Computed values

Formula, Space group, Theory, Result
BaCa(HPO4)2, P21/c, r²SCAN, Ba phonon band center 95 cm⁻¹; Ca phonon band center 204 cm⁻¹; H phonon band center 1548 cm⁻¹; P phonon band center 633 cm⁻¹; O phonon band center 493 cm⁻¹
LaAg2, Imma, r²SCAN, La phonon band center 78 cm⁻¹; Ag phonon band center 95 cm⁻¹